Calculated properties

- InGaPAs in R3m, (11-20) facet, 6.2 Å thick: PBE mean distance to the nearest neighbour 2.486 Å, distance between the film's outermost nuclei 4.935 Å, shortest distance between two atoms 2.371 Å